ordered MoReS₂.₅TeSe₀.₅ in Pm | vdW-DF2 (remark: doubtful: it includes the strain energy of another functional's geometry) | alloy formation enthalpy from the Pm parent compounds Mo₂Re₂S₅Te₃ and Mo₂Re₂S₅Se₃: -5.522 meV per atom